DFT results

In2S2Se (No. 164) by HSE => limited electron density-of-states effective mass (HSE06) 0.60 mₑ